Simulation summary

Calculations on a thin (010)-oriented layer of zirconium platinum germanide Zr₂PtGe (about 8 Å thick, orientation given in the ordered crystal's axes, with gold in place of the outermost platinum) with DFT (PBEsol) yield an E_vac − EF of 3.88 eV.

With DFT (r2SCAN), we obtain for the intermetallic TaRh₂ (001) surface (space group Cmcm, #63) (d_slab = 9.7 Å) an E_vac − EF of 4.63 eV.